SnGa₂HgP₄ [I-42m], temperature: 300, grain: 50 / Boltzmann equation in PET-MAD, on a structure that the potential relaxed and DFT didn't / average lattice thermal conductivity at 300 K for a grain size of 50 nm (BTE, machine-learning potential): 3.61 W m⁻¹ K⁻¹
ThSrAs₂ [I4₁/amd], temperature: 300, grain: 50 / Boltzmann equation in PET-OMat, on a structure that the potential relaxed and DFT didn't / average lattice thermal conductivity at 300 K for a grain size of 50 nm (BTE, machine-learning potential): 3.50 W m⁻¹ K⁻¹
Cu₆PbO₈ [Fm-3m], temperature: 300, grain: 50 / Boltzmann equation in PET-MAD, on a structure that the potential relaxed and DFT didn't / average lattice thermal conductivity at 300 K for a grain size of 50 nm (BTE, machine-learning potential): 5.09 W m⁻¹ K⁻¹
IrRu₃As₉Te₃ [R3], temperature: 300, grain: 50 / Boltzmann equation in PET-MAD, on a structure that the potential relaxed and DFT didn't / average lattice thermal conductivity at 300 K for a grain size of 50 nm (BTE, machine-learning potential): 3.44 W m⁻¹ K⁻¹